DFT results

HfZr3O8 (Amm2), neutral O vacancy (site 3 of 6), 24-atom cell, from the pure elements; DFT (PBE) (remark: doubtful: it includes the strain energy of another functional's geometry); energy of formation 6.04 eV
Sb2Se2Te (R-3m, No. 166), point defect Vac_Te[0], vs. pure elements, 35 atoms/cell; LAK (remark: doubtful: it includes the strain energy of another functional's geometry); energy of formation 0.77 eV
rock-salt lithium fluoride, point defect F_i[0], 32-atom supercell, Li-rich conditions; PET-OMat-S (machine-learned potential); energy of formation 7.57 eV
TaNbP2 (Cm), neutral H interstitial, 36-atom cell, from the pure elements; DFT (PBEsol); energy of formation -0.20 eV